{"formula": "N2O adsorbed on an isolated graphene sheet", "case": "not dissociated, surface concentration 0.77E14 cm-2", "xc": "r2SCAN+rVV10", "smallest interatomic distance between non-bonded adsorbate N and surface C atoms [angstrom]": 3.23, "largest change in N-O bond length on adsorption [angstrom]": 0.001, "largest adsorption-induced change in N-N bond length [angstrom]": 0.000}